Computed values

* bare Ru(0001) vs. a-SiO2 (4.1 OH/nm²), initial uptake of tricarbonyl(trimethylenemethane)ruthenium after the inhibitor pentanenitrile (100 Pa; a full layer wherever it stays), at 10 Pa precursor: transition-state theory on optB88-vdW//r2SCAN+rVV10 (no better than guessing on published processes) (remark: r2SCAN+rVV10 missed its lab check on sticking probabilities; first steps on ideal surfaces, not a film's selectivity; one patch of a glass that a learned potential made; the limits are for a further step that takes 1 s or no time; the reference surface relaxed to a lower form; the slab has a lower form; this approach missed its lab check on selectivity; uptake on Ru(0001) is rough) lower bound on log10(r_uptake on Ru(0001) / r_uptake on SiO2) at 350 °C 4.8, log10(uptake rate on Ru(0001) / uptake rate on SiO2) at 350 °C, upper limit 8.7